Computed values

Crystal & Space group & Theory & Energy of formation [eV per atom] \\
\hline
Ru$_{2}$Pt$_{3}$ & #166 & PET-OMat-S (machine-learned potential) & -0.01 \\